ZnO(10−10) with a Tl(0001) overlayer | r2SCAN+rVV10 | spacing 2.41 Å
AlN(0001) covered by NbB | r²SCAN | interface energy 3.07 J/m²